Computed values

r2SCAN predicts that Na₅C₄S₂ in Cmcm, #63 has an ω_log of 48.8 meV, a clean-limit London penetration depth (r2SCAN) of 84 nm, an intrinsic coherence length ξ0 from r²SCAN of 185 nm, a relative spread of the superconducting gap Δk across the Fermi surface in r2SCAN of 91 % and a λ⟨ω²⟩ (r2SCAN) of 4752 meV². r2SCAN gives ScAsS₃ in P2₁/m, #11 an E_form of -1.13 eV/atom. PBEsol gives CsAg₂TaTe₃Se in Ama2, #40 a calculated density of 6.12 g/cc and an energy relative to the most stable decomposition products of 51 meV atom⁻¹. r²SCAN+rVV10 predicts that MgSb₂ in Pna2₁, #33 has an E_form of -0.18 eV/atom.